First-principles data

TiAuB (#63) / r2SCAN / V_zz(Au) -12.3 ×10²¹ V/m² / η_Q(Au) 0.13
Mg2PtGa3 (P63/mmc) / r2SCAN / V_zz(Pt) -8.61 ×10²¹ V/m² / η_Q(Pt) 0.00